{"formula": "CdAlSbSe", "sg": "R3m, no. 160", "xc": "optB88-vdW", "remark": "without LO-TO splitting", "top optical phonon [cm⁻¹]": 329}
{"formula": "epsilon-Cu3Sn", "sg": "Pmmn, no. 59", "case": "-3.6% biaxial strain in the (010) plane, other dimensions held", "xc": "r2SCAN meta-GGA", "remark": "without LO-TO splitting", "top optical phonon [cm⁻¹]": 267}